Computed values

With HSE, we obtain for monoclinic Ba2 Pb1 Se6 Si1 in C2 a V/N of 31.9 Å³ per atom.
With HSE, we obtain for BaSrCa2Ge2 in Pmn21 (on the lattice of BaSrCa2Sn2) a computed band gap E_g of 0.74 eV.
Calculations on trigonal ordered LiTaSe₀.₅S₁.₅ in P3m1 ([11̄00] axis strained uniaxially by +0.75%) with r²SCAN yield an average strain perpendicular to the loading direction of -0.163 %.
With HSE, we obtain for orthorhombic Rh1 Ru7 in Cmm2 (remark: doubtful: it includes the strain energy of another functional's geometry) a formation energy from the elements of 0.01 eV/atom.